Computed values

formula  symmetry  method  result
AlIn3N2PAs  Cm  PET-OMat-S (machine-learned potential)  highest Gamma-point phonon wavenumber of the calculated cell 657.5 1/cm; In4N2PAs–Al4N2PAs mixing energy (Cm endmembers as reference) -38.78 meV/atom
HfSn3Zr4P2  Fmmm  LDA  DOS near EF (about ±0.2 eV) 0.883 states/eV per atom